{"formula": "Ge (germanium)", "case": "Cd_Ge, at the measured lattice, charge 0, spin 1, about C3v symmetry, nucleus: Ge with 3 Ge at 2.41 to 2.44 Å and 1 Cd at 2.57 Å, with the most spin, mean of 3 alike", "xc": "DD-PBE0 on HSE06 geometries", "remark": "probably depends on the cell's size; sensitive to the k-mesh; the isotropic part lacks core polarization", "isotropic ⁷³Ge hyperfine constant [MHz]": -7.50, "⁷³Ge dipolar hyperfine constant T (A∥ = a_iso + 2T) [MHz]": -3.76}